* Cu2ZnZrS4 [I-42m], -1.5% uniaxial strain along [001]: WC theoretical Eg 1.1 eV
* orthorhombic MgSiN2 [Pna21], +3% uniaxial strain along [100], other dimensions held: DFT-PBEsol theoretical Eg 3.7 eV [experimental value: unstrained MgSiN2 (Pna21): band gap 5.6 eV (X-ray emission and absorption)]
* GaInSbAs [P3m1]: HSE06+D3(BJ) (remark: doubtful: the step to a band edge, which was taken from another method's bands, may not hold here) theoretical Eg 0.0 eV
* Li3KH8N4 [I-4], at the lattice parameters of AgLi3H8N4: DFT-PBEsol theoretical Eg 2.7 eV
* Mo3WN4 [P63mc]: DFT-r2SCAN theoretical Eg 0.0 eV
* tetragonal Ruddlesden-Popper Hf2Sr3O7: DFT-HSE06 theoretical Eg 5.2 eV
* Li2BaSrBr6 [P4/mmm]: DFT-r2SCAN theoretical Eg 4.0 eV
* TiHfPb2O6 [P4mm]: DFT-PBE theoretical Eg 1.7 eV
* Ga2Sc5N7 [C2/m], at the lattice parameters of Sc5Al2N7: DFT-PBEsol theoretical Eg 0.5 eV
* cubic K2SnCl6 [Fm-3m]: DFT-HSE06 theoretical Eg 3.7 eV
* ZrO2 [P42/nmc], -0.5% uniaxial strain along [001]: LAK theoretical Eg 4.7 eV [experimental value: unstrained ZrO2 (tetragonal, P42/nmc): band gap 5.8 eV]
* strontium lanthanum gallate (SrLaGaO4) [I4mm]: HSE06@PBE theoretical Eg 5.2 eV
* gadolinium scandium oxide (GdScO3) [Pnma]: LAK theoretical Eg 4.8 eV
* MgSrSe2 [R-3m], (0001) plane strained biaxially by -2.25%: HSE06@PBE theoretical Eg 3.2 eV
* GeSi5N8 [R-3m], -3% biaxial strain in the (0001) plane: GFN1-xTB (tight binding) theoretical Eg 2.6 eV
* CdCuS2 [C2/m]: WC theoretical Eg 0.0 eV